First-principles data

formula, system, functional, remark, fraction of the conduction band edge state on molybdenum [%], conduction band edge spin splitting (minority minus majority) [eV]
"SnO2:Mo (P42/mnm, 6.25% of the Sn sublattice, [Mo] = 1.7×10²¹ cm⁻³)", "periodically repeated neutral dopants, lattice constants fixed at the undoped r2SCAN values, no SOC", TASK on r2SCAN geometries, not checked against measurements, 1.1, 0.037